At the r2SCAN level, orthorhombic WMoCr in Amm2 shows an average Bader charge of W of -0.22 e, an average Bader charge of Mo of -0.05 e and an average Bader charge of Cr of 0.27 e.
At the r2SCAN level, MgMnCu4Ga2 in P4/mmm shows an average Bader charge of Mg of 1.60 e, an average Bader charge of Mn of 0.67 e, an average Bader charge of Cu of -0.50 e and an average Bader charge of Ga of -0.15 e.
According to r2SCAN, Fe4RhIr3 in Pmmm has an average Bader charge of Fe of 0.81 e, an average Bader charge of Rh of -0.59 e and an average Bader charge of Ir of -0.88 e.
At the r2SCAN level, cubic Ti$_3$IrAl$_2$N in Fd$\bar{3}$m shows an average Bader charge of Ti of 1.35 e, an average Bader charge of Ir of -4.40 e, an average Bader charge of Al of 1.13 e and an average Bader charge of N of -1.91 e.
According to r2SCAN, tetragonal Ba$_2$Pd$_4$InAs$_3$ in P$\bar{4}$m2 has an average Bader charge of Ba of 1.29 e, an average Bader charge of Pd of -0.43 e, an average Bader charge of In of 0.45 e and an average Bader charge of As of -0.43 e.
According to r2SCAN+rVV10, orthorhombic Ba$_3$Ge$_2$Bi$_2$ in Immm has an average Bader charge of Ba of 1.23 e, an average Bader charge of Ge of -0.68 e and an average Bader charge of Bi of -1.16 e.
According to r2SCAN, monoclinic Pd$_5$Zn in C2/m has an average Bader charge of Pd of -0.11 e and an average Bader charge of Zn of 0.56 e.
At the r2SCAN level, monoclinic Ba$_2$PtAu$_6$Zn in C2/m shows an average Bader charge of Ba of 1.43 e, an average Bader charge of Pt of -0.49 e, an average Bader charge of Au of -0.48 e and an average Bader charge of Zn of 0.49 e.
At the r2SCAN level, monoclinic Na$_3$NpZr$_2$S$_6$ in C2/m shows an average Bader charge of Na of 0.86 e, an average Bader charge of Np of 1.78 e, an average Bader charge of Zr of 1.98 e and an average Bader charge of S of -1.39 e.
According to r2SCAN, tetragonal SrRh$_2$As$_2$ in P4/nmm has an average Bader charge of Sr of 1.40 e, an average Bader charge of Rh of -0.43 e and an average Bader charge of As of -0.27 e.
At the r2SCAN level, Hf4AlSn in I422 shows an average Bader charge of Hf of 0.73 e, an average Bader charge of Al of -0.79 e and an average Bader charge of Sn of -2.14 e.
At the r2SCAN level, cubic rubidium hexafluorotitanate in Fm$\bar{3}$m shows an average Bader charge of Rb of 0.93 e, an average Bader charge of Ti of 2.52 e and an average Bader charge of F of -0.73 e.
According to r2SCAN, monoclinic TlCoHfS$_3$ in P2$_1$/m has an average Bader charge of Tl of 0.68 e, an average Bader charge of Co of 0.56 e, an average Bader charge of Hf of 2.15 e and an average Bader charge of S of -1.13 e.
According to r2SCAN+rVV10, Rb₃Ac₂USe₆ in #12 has an average Bader charge of Rb of 0.79 e, an average Bader charge of Ac of 2.00 e, an average Bader charge of U of 1.86 e and an average Bader charge of Se of -1.37 e.
According to r2SCAN+U+rVV10, FeScO2Cl2 in Pmm2 has an average Bader charge of Fe of 1.85 e, an average Bader charge of Sc of 2.07 e, an average Bader charge of O of -1.31 e and an average Bader charge of Cl of -0.65 e.
According to r2SCAN+U, Mg7FeSi4O16 in P-1 has an average Bader charge of Mg of 1.77 e, an average Bader charge of Fe of 1.46 e, an average Bader charge of Si of 3.30 e and an average Bader charge of O of -1.69 e.
According to r2SCAN, orthorhombic Y$_2$NiZn in Amm2 has an average Bader charge of Y of 1.48 e, an average Bader charge of Ni of -1.62 e and an average Bader charge of Zn of -1.33 e.
According to r2SCAN, SrMg2WN4 in Pmn21 has an average Bader charge of Sr of 1.51 e, an average Bader charge of Mg of 1.70 e, an average Bader charge of W of 2.43 e and an average Bader charge of N of -1.83 e.
At the r2SCAN+U level, orthorhombic SrCa$_7$Co$_6$Fe$_2$O$_{24}$ in Amm2 shows an average Bader charge of Sr of 1.62 e, an average Bader charge of Ca of 1.62 e, an average Bader charge of Co of 1.76 e, an average Bader charge of Fe of 1.97 e and an average Bader charge of O of -1.14 e.
At the r2SCAN level, BaPdAuGe₂ in #129 shows an average Bader charge of Ba of 1.28 e, an average Bader charge of Pd of -0.69 e, an average Bader charge of Au of -0.63 e and an average Bader charge of Ge of 0.02 e.
At the r2SCAN level, monoclinic Eu$_3$Pd$_2$P$_4$ in C2/m shows an average Bader charge of Eu of 1.44 e, an average Bader charge of Pd of -0.58 e and an average Bader charge of P of -0.79 e.
According to r2SCAN+U, orthorhombic CuCoPdO$_4$ in Imma has an average Bader charge of Cu of 0.88 e, an average Bader charge of Co of 1.50 e, an average Bader charge of Pd of 1.41 e and an average Bader charge of O of -0.95 e.
According to r2SCAN, cubic La$_3$Rh$_4$Si$_4$ in I$\bar{4}$3m has an average Bader charge of La of 1.48 e, an average Bader charge of Rh of -1.14 e and an average Bader charge of Si of 0.04 e.
According to r2SCAN, orthorhombic Sr$_2$SnS$_3$F$_2$ in Pnma has an average Bader charge of Sr of 1.66 e, an average Bader charge of Sn of 1.60 e, an average Bader charge of S of -1.06 e and an average Bader charge of F of -0.86 e.